DFT results

At the B3LYP-D3(BJ) level, HF with trifluoroacetic acid, 200 °C, 10000 Pa (remark: the pressure is the additive's, beside 1,000 Pa of HF) shows a helper's saddle energy on nitride of -0.45 eV.
At the PBE-D3 level, HF with O=C(O)C(F)Cl at 250 °C and 5000 Pa (remark: the pressure is the additive's, beside 1,000 Pa of HF) shows a helper's saddle energy on nitride of -0.60 eV, a helper's share of the nitride's rate of 0.68, a helper's saddle energy on oxide of -0.01 eV, a log10 of the nitride's etch rate in nm/min of -0.05 and a log10 of the selectivity for nitride of 3.41.